First-principles data

r²SCAN+rVV10 gives NaAg2Np3S8 in R3m a magnetic moment of 0.0 μ_B/atom.
r²SCAN gives CaRh5P2 in Immm an ε′(633 nm) of -4.7 and an imaginary dielectric function ε_2(633 nm) of 21.
r²SCAN predicts that Sr3ZnSi2 in P21/c has a computed electronic band gap of 0.8 eV.
r²SCAN+U gives Na2CoGaO4 in R-3m a closest Co–O contact distance of 1.95 Å, a closest Ga–O contact distance of 2.00 Å and a closest Na–O contact distance of 2.32 Å.
r²SCAN shifted to the HSE06 gap gives Na3MoN3 in Cc a computed absorption onset relative to the band gap of 0.22 eV, a direct optical absorption onset E_onset at 10 μm⁻¹ of 3.19 eV, a direct-transition absorption coefficient α(589 nm) of 0.00 per μm and an ideal solar cell efficiency for a 0.5 μm thick absorber with direct absorption only of 8.3 %.
r²SCAN predicts that Ca3Ag2Ga4 in C2/m has a nearest-neighbour Ga–Ga distance of 2.57 Å, a closest Ag–Ga contact distance of 2.66 Å and a closest Ca–Ga contact distance of 3.08 Å.
r²SCAN predicts that LaPd2SiP in I4mm has a hyperbolic bandwidth of 0.00 eV and a mean imaginary dielectric constant ε₂ due to interband transitions at wavelengths of 800 to 2500 nm of 18.
r²SCAN gives Na2Cr3Te2Se4 in C2/m a D(E_F) of 0.25 per eV per atom.
r²SCAN gives Ba2TmO3F in P4/nmm an effective mass of conduction electrons within the a–b plane of 0.54 m_e and an electron effective mass along c of 2.6 m_e.
r²SCAN gives Cu2Au6Zn in C2/m a Cu 3d orbital occupancy per atom of 9.8, a barycentre of the filled part of the Cu 3d band referenced to the Fermi energy of -2.44 eV, an Au 5d orbital occupancy per atom of 9.8, a barycentre of the filled part of the Au 5d band referenced to the Fermi energy of -4.69 eV, a Zn 3d orbital occupancy per atom of 10 and a barycentre of the filled part of the Zn 3d band referenced to the Fermi energy of -7.76 eV.
r²SCAN+U gives NiFe3Sb2(PO4)6 in R3 an ab-plane hole mass of 44 m_e.
r²SCAN+rVV10 gives C2H8Cl2N4O2Zn in P-1 a volume of 11 Å3/atom.
r²SCAN gives LaBiO3 in P21/c a computed minimum direct band gap with spin-orbit coupling of 2.07 eV.
r²SCAN gives SmNi2P2 in I4/mmm a shear modulus of 91.1 GPa, a modulus of elasticity in tension of 227 GPa, a Poisson's ratio σ of 0.25, a crystallographic density D_x of 7.62 g/cm³, a K of 149 GPa and a universal anisotropy index A^U of 0.30.
r²SCAN gives Tb2Co3Si5 in C2/c a D(E_F) of 0.32 per eV per atom.
r²SCAN gives Mg2In2Sn in C2/c a formation energy from the elements of 0.0 eV per atom.